{"compound": "Si(110):H", "system": "reaction H* + H* → H2(g) (recombinative desorption) at two top atoms that surface each other across a trough (Si-H and Si-H), 1.25 nm² cell", "method": "transition-state theory on HSE06-D3(BJ)//r2SCAN+rVV10", "remark": "r2SCAN+rVV10 missed its lab check on barriers", "lg(k/s⁻¹) at 400 °C": -2.8, "lg(k/s⁻¹) at 600 °C": 1.2, "lg(k/s⁻¹) at 800 °C": 3.7, "lg(k/s⁻¹) at 1000 °C": 5.5}
{"compound": "Si0.5Ge0.5(100)-(2×1), with one H on each dimer atom", "system": "etch step (*Ge)(*GeH)(*Si)SiH + HF(g) + H2O(g) → (*Ge)(*GeH)(*Si)SiF + H2(g) + H2O(g) (HF replacing H, with H2O as the proton's relay), at a site where one Si atom starts bonded to H at 1.49, Si at 2.36, Ge at 2.40, Ge at 2.45 Å, 1.22 nm² cell", "method": "transition-state theory on HSE06-D3(BJ)//r2SCAN+rVV10", "remark": "r2SCAN+rVV10 missed its lab check on barriers; one random arrangement of the alloy", "base-10 logarithm of the forward rate constant in s⁻¹ at 25 °C, with the adsorbed state as the initial state": -5.8, "base-10 logarithm of the forward rate constant in s⁻¹ at 250 °C, with the adsorbed state as the initial state": 1.8, "base-10 logarithm of the forward rate constant in s⁻¹ at 600 °C, with the adsorbed state as the initial state": 5.7}